DFT results

| compound | space group | theory | density of states within about 0.2 eV of the Fermi level [states/eV per atom] | mean Fermi velocity [10⁵ m/s] |
|---|---|---|---|---|
| AlAuBa2 | P3m1 | rSCAN | 1.094 | 2.613 |